crystal  symmetry  system  theory  result
GaInO6Sc2  #164  -  HSE06  lowest optical phonon frequency at Γ (imaginary shown as negative) 63.39 cm^-1
BrMgO6Tl  #149  -  r²SCAN  lowest optical phonon frequency at Γ (imaginary shown as negative) 80.02 cm^-1
calcium ferrite-type In2O4Sr  -  -3% (010) biaxial strain  r²SCAN  lowest optical phonon frequency at Γ (imaginary shown as negative) 75.91 cm^-1; average electronic part of the relative permittivity 4.176; orientationally averaged refractive index in the long-wavelength limit 2.044
Pd5Ta  #65  +1.6% (010) biaxial strain  r²SCAN  lowest optical phonon frequency at Γ (imaginary shown as negative) 91.88 cm^-1